- amorphous SiO2 with an OH coverage of 4.1 nm⁻², etch step (*O)3Si(OH) + HF(g) + H2O(g) → (*O)3SiF + H2O(g) + H2O(g) (HF replacing OH, with H2O as the proton's relay), one Si at the site coordinated before the step to O at 1.59, 1.61, 1.64 and 1.65 Å, 1.45 nm² simulation cell: r²SCAN+rVV10 (remark: not checked against measurements; one patch of a glass that a learned potential made; one site of one small amorphous model; the surface is metastable, as it has a lower form) ΔEco-ads of the two molecules prior to reaction (negative means binding) -1.41 eV, reaction energy ΔE = E(separated products) − E(separated reactants) -0.29 eV, reaction energy from the separated reactants to the adsorbed products, before desorption -1.05 eV, desorption energy of the two gaseous products together 0.76 eV
- wurtzite AlN with In on 4.17% of the cation sites and Gd on 4.17% of the cation sites, stress-free, one quasi-random Al44In2Gd2N48 cell, single domain: PBEsol (remark: not checked against measurements) elastic stiffness coefficient c11 (Voigt notation) 343 GPa, elastic stiffness coefficient c12 (Voigt notation) 134 GPa, elastic stiffness coefficient c13 (Voigt notation) 110 GPa, elastic stiffness coefficient c33 (Voigt notation) 326 GPa, elastic stiffness coefficient c44 (Voigt notation) 99 GPa
- bare Cu(111) surface, ordered monolayer of the sulfonic acid C12H26O3S (R-SO3H → RSO3* + ½ H2, R = dodecyl), areal density 3.64 nm⁻², 1-molecule supercell: optB88-vdW on rev-vdW-DF2 geometries (remark: not checked against measurements; noisy by about 0.05 eV) substrate work function before coating 5.08 eV
- In-Ga-Zn oxide (amorphous, 2:1:2 metal atomic ratio), O atom (bonded to 1 In, 1 Ga and 1 Zn at 1.84 to 2.19 Å), quenched sample no. 1, free of defects: LAK on r²SCAN geometries (remark: such values missed their lab check; a learned potential made the glass) NQCC C_Q for ¹⁷O -3.78 MHz
- surface reaction SiHN(C(CH3)(NCH3))(CH3)(ads) → Me-amd(ads) + SiH(ads) on Ni(111), Me-amd: N,N'-dimethylacetamidinate: rev-vdW-DF2 N-Si bond length in the transition state (breaking bond) 2.54 angstrom, magnitude of the TS imaginary frequency with the slab atoms held fixed 131 cm^-1, q_ads(TS), net Bader charge 0.20 e, ΔZPE‡ (forward) -0.03 eV
- non-crystalline Ga-Zn oxide of metal composition Ga:Zn = 1:5, O atom (bonded to 4 Zn; 3.07 Å from the defect) at an O vacancy holding one H (charge +1; as H on metal; the missing O was bonded to 1 Ga and 3 Zn; nearest metals Zn at 1.5 Å, Zn at 2.1 Å, Zn at 2.1 Å, Ga at 2.4 Å and Zn at 3.4 Å): LAK on r²SCAN geometries (remark: such values missed their lab check; a learned potential made the glass) NQCC C_Q for ¹⁷O 2.21 MHz
- hydroxyl-covered monoclinic HfO2(001) with 7.6 bridged OH groups per nm², band of the bend of OH bonded to two Hf (the highest in wavenumber of 3 such; 3 modes per cell) at the reacting site before the step O-H* + HfCl4 → O-HfCl3* + HCl, lateral cell size 1.1 nm²: PBEsol (remark: such values missed their lab check in r2SCAN+rVV10) harmonic freq. (intensity-weighted avg.) 1127 cm^-1
- one Re atom on free-standing monolayer h-BN with a 21.8° tilt boundary of pentagons and heptagons, with B-B bonds: HSE06+rVV10 on r²SCAN+rVV10 geometries (remark: the same calculation in r2SCAN+rVV10 missed its lab check) ΔE at the most stable site, relative to an adatom on the defect-free sheet -0.74 eV, energy of the penetration transition state referenced to the adatom on the pristine sheet 1.35 eV
- amorphous In-Ga-Zn oxide (In:Ga:Zn = 1:3:2), O atom (bonded to 1 In and 2 Ga; 3.95 Å from the defect) at an O vacancy (charge +2; the missing O was bonded to 2 In and 1 Ga; nearest metals Ga at 2.0 Å, Ga at 2.4 Å, In at 2.4 Å, In at 3.0 Å and Ga at 3.0 Å): r2SCAN (remark: such values missed their lab check; a learned potential made the glass; includes a lasting rearrangement of the glass) NQCC C_Q for ¹⁷O 4.73 MHz, quadrupole asymmetry parameter η 0.36
- substrate-free ZrO2 film 2 cation layers thick, cut parallel to the (-111) plane of the monoclinic P21/c crystal, no adsorbates: one-shot HSE06 on r²SCAN+rVV10 orbitals and geometries (remark: not checked against measurements) surface energy (mean of both faces) 1.02 J/m2, energy difference E − Em (m: bulk monoclinic P21/c phase) 704.0 meV per cation
- gas-phase reaction GeMe3(NHiPr) → GeMe3(NH2) + propene: transition-state theory on CCSD(T)//PBE0-D3(BJ) (remark: not checked against measurements) log10 of the high-pressure-limit unimolecular rate constant k∞ in s⁻¹ at 200 °C -16.9, log10 of the high-pressure-limit unimolecular rate constant k∞ in s⁻¹ at 300 °C -11.7, log10 of the high-pressure-limit unimolecular rate constant k∞ in s⁻¹ at 400 °C -8.0
- Al3Zr (space group I4/mmm), randomly placed interstitial O atoms, D023 structure, 5.8 per 100 lattice sites: LDA on PBEsol geometries electronic density of states at the Fermi energy, N(EF) 0.31 states/(eV atom)
- (2×2) oxygen-covered Ru(0001) surface (¼ ML in threefold hcp sites), reaction Hf(NMe2)4 → C8H23HfN4* + H* (by C-H scission, on the surface's metal atoms; Hf(NMe2)4 = tetrakis(dimethylamido)hafnium), lateral cell area: 1.01 nm²: optB88-vdW//r²SCAN+rVV10 (remark: r2SCAN+rVV10 missed its lab check on barriers; crowded by its periodic images) barrier height measured from the adsorbed state 0.80 eV, ΔETS (vs. separated reactants) -2.07 eV
- glassy InGaZnO4, Zn atom (neighbours O at 1.87, 1.99, 2.00 and 2.02 Å; H at 1.84 Å; nearest metal Zn at 2.82 Å; 1.84 Å from the defect) at an O vacancy holding two H (charge +1; as two H on metals; the missing O was bonded to 2 In, 1 Ga and 1 Zn; nearest metals Ga at 2.1 Å, In at 2.2 Å, Zn at 2.3 Å, In at 2.5 Å and Zn at 3.2 Å): r2SCAN (remark: a learned potential made the glass; the structure isn't a minimum in HSE06; the isotropic part lacks core polarization; this form is never the stable one in HSE06) isotropic ⁶⁷Zn hyperfine coupling constant -53.9 MHz, ⁶⁷Zn hyperfine principal value (smallest in magnitude) -43.0 MHz, ⁶⁷Zn hyperfine tensor eigenvalue of second-largest magnitude -46.9 MHz, zinc-67 principal hyperfine parameter A of largest magnitude -71.8 MHz
- amorphous In-Ga oxide (In:Ga = 2:1), Ga atom (bonded to 4 O; to 5 O without the defect; 2.45 Å from the defect) at interstitial H (charge -1; as H on metal; nearest metals In at 1.9 Å, Ga at 2.4 Å, In at 2.6 Å, Ga at 2.9 Å and In at 3.0 Å): HSE06 on r²SCAN geometries (remark: such values missed their lab check; a learned potential made the glass; usually not the lowest form at this charge) ⁷¹Ga quadrupole coupling constant (C_Q) -18.6 MHz
- zinc-blende SiC (3C, F-43m) with 3.12% B substitution on the C sublattice (1.5×10²¹ dopants/cm³), periodic neutral impurities, r2SCAN lattice of the undoped host, spin-orbit coupling neglected: TASK on r²SCAN geometries (remark: not checked against measurements; its carriers are neither clearly free nor bound) shift of the conduction band minimum on doping, referenced to the host atomic cores 0.072 eV, CBM spectral weight 99 %, atom-projected weight of B at the conduction band edge EC 1.0 %, spin splitting at the bottom of the conduction band (E_minority − E_majority) 0.004 eV
- wurtzite BeO (space group P63mc), Mg on Be's site, neutral, 1e20 defects/cm³, averaged over directions: PBEsol (partly with r²SCAN force constants) + T-matrix and Boltzmann transport (remark: the same calculation in r2SCAN missed its lab check) reduction in lattice thermal conductivity at room temperature 44 %, increase in thermal resistivity at room temperature 2.1 m K/kW
- zincblende GeSi, interstitial ruthenium atom: DD-RSH-CAM (remark: a lower state may be missing; this method missed its lab check) only stable charge state q 0.00 e
- diamond cubic silicon, nitrogen–carbon defect pair (N_i–C_Si), most stable geometry for each charge state: HSE06 (remark: a charge isn't stable at this strain) (0/-1) transition level above the valence band maximum under -2% biaxial (001) in-plane strain, for the lowest-energy orientation 1.321 eV, (0/-1) transition level above the valence band maximum under +2% biaxial (001) in-plane strain, for the lowest-energy orientation 0.896 eV
- khatyrkite (copper dialuminide), silver substitutional on aluminum: r2SCAN (remark: not checked against measurements) Ω_rel 1.7 Å3, formation energy sensitivity to equibiaxial tensile strain in the (001) plane, ∂E_form/∂ε -59 meV/%, strain derivative of the defect formation energy under uniaxial tension along [100] -19 meV/%
- AlBrCl3 adsorbate on the Al/Sc-terminated Al3Sc(111) facet: r²SCAN+rVV10//rev-vdW-DF2 (remark: the same calculation in rev-vdW-DF2 missed its lab check) formation energy (reference phases: Al(s), HBr(g), HCl(g), H2(g)) -6.20 eV
- reactant complex of the gas-phase reaction Zr(N(CH3)2)4 + Si(NH2)4 → Zr(NHSi(NH2)3)(N(CH3)2)3 + HN(CH3)2, singlet; second reactant: a molecular model of an amino group; surface modeled: silicon nitride: PW6B95-D3(BJ)//ωB97X-D3(BJ) (remark: not checked against measurements) ΔH(298 K) relative to separated reactants -77.7 kJ mol⁻¹
- Ta(NH)F3* decomposition to TaF3* and NH* over the N-terminated (10-11) facet of epsilon-TaN: rev-vdW-DF2 (remark: this method puts whole depositions too far uphill) reaction energy with each species adsorbed separately 0.17 eV
- pristine α-Al2O3(0001), ordered monolayer of the carboxylic acid C12H22O2 (R-COOH → RCOO* + H*, R = undec-10-enyl, H* on a surface anion), areal density 5.11 nm⁻², 1-molecule supercell: r²SCAN+rVV10 on rev-vdW-DF2 geometries (remark: not checked against measurements) grafting energy per molecule from the vapour onto the ungrafted surface (favourable when negative) -3.09 eV
- reaction Si(NH2)(NHSiH3)3 + H3PO4 → SiH3(NH2) + Si(NH2)(NHSiH3)2(OP(O)(OH)2) in water, un-ionized molecules at 1 M in pure water, without explicit solvation: r²SCAN-D4/SMD//B3LYP-D4 (remark: checked against only a few measurements) ΔG_rxn at 25 °C -65.7 kJ mol⁻¹
- Ge–Mo pair (neutral atoms, isolated), lowest state found, φ defined by V(r) = (Z_1Z_2e²/4πε_0r)φ(r): scalar-relativistic r²SCAN (remark: not checked against measurements) screening function at r = 1.3 Å 0.00274, screening function at r = 1.4 Å 0.00184, screening function at r = 1.5 Å 0.00120, screening function at r = 1.6 Å 0.000736, screening function at r = 1.8 Å 0.000176, screening function at r = 2 Å -8.85e-05
- isolated Rh adatom on Rh(111) with 0.25 ML of W substituted into the surface layer: r²SCAN+rVV10 (remark: this method missed its lab check on metal adatoms; the program warned about an electronic state; the slab's magnetism may be an artefact; the added element's arrangement is assumed) adatom binding energy relative to the free atom (negative = bound) -5.189 eV
- cyclo[CH2CH2CH2CHCHCH] adsorbed on Ru/Si-terminated CsCl-type RuSi(110): rev-vdW-DF2 minimum adsorbate–surface C–Ru distance 2.24 angstrom, length of the longest C-C bond within the adsorbed species 1.53 angstrom
- α-cobalt, diffusion of the Cu_Co-V_Co complex, path: the lowest for long-range travel: PBEsol (remark: a rival form or path lies close; the same calculation in RPBE missed its lab check) activation volume for migration (positive when the barrier increases with pressure) 1.5 Å3, strain derivative of the migration barrier for biaxial strain in the (001) plane (tensile positive) -51 meV/%, lowest (signed) strain coefficient of the migration energy among orientations, under uniaxial tension along [100] -44 meV/%, maximum strain derivative of the migration barrier over orientations, uniaxial stress along [100] (tensile strain positive) 44 meV/%
- titanium disilicide (space group No. 70), unsupported 2.34-nm-thick nanosheet with (001) faces, made, a < b < c setting, 11 atomic planes: PBEsol on rescaled r²SCAN geometries (remark: this method missed its lab check on elements' work functions) work function 3.68 eV
- MoSi2 (space group I4/mmm), Si migration by the vacancy mechanism, self-diffusion: RPBE on r²SCAN geometries (remark: not checked against measurements; activation energies built on it missed their lab check) in-plane migration barrier, (001) plane 0.52 eV, upper bound on the 3D migration barrier 1.14 eV
- gas-phase dissociation GaMe2(dmp) → GaMe2 + dmp, dmp: 3-dimethylaminopropyl: PBE0-D3(BJ)//ωB97X-D3(BJ) (remark: not checked against measurements) ΔE_diss(0 K) 3.67 eV